Calculations on PbS (P-1) with r2SCAN+rVV10 yield a shear elastic modulus of 14 GPa and an elastic modulus of 37 GPa. Experiment gives PbS (Fm-3m) a Young's modulus of 68.95 GPa (polycrystal, PECS sintered, resonant ultrasound spectroscopy). Experiment gives PbS (galena, Fm-3m) a shear modulus of 32.6 GPa (293 K).
Calculations on CoPt2 (I4/mmm) with r2SCAN yield a shear elastic modulus of 99 GPa and an elastic modulus of 261 GPa.
With r2SCAN, we obtain for ZnBeNi (I4mm) a shear elastic modulus of 69 GPa and an elastic modulus of 180 GPa.
Calculations on Pd₈Ba₈O₂₃ (P1̄) with r2SCAN+U yield a shear elastic modulus of 35 GPa and an elastic modulus of 91 GPa.
Calculations on Cr₂O₅Te (P1̄) with r2SCAN yield a shear elastic modulus of 35 GPa and an elastic modulus of 91 GPa.
Calculations on Sc4TaN5 (Immm) with r2SCAN+rVV10 yield a shear elastic modulus of 188 GPa and an elastic modulus of 449 GPa.
Calculations on Cu27Pb2Sn24Bi4 (C2/m) with r2SCAN yield a shear elastic modulus of 32 GPa and an elastic modulus of 84 GPa.
Calculations on Y2AgPO2 (P63/mmc) with r2SCAN yield a shear elastic modulus of 45 GPa and an elastic modulus of 119 GPa.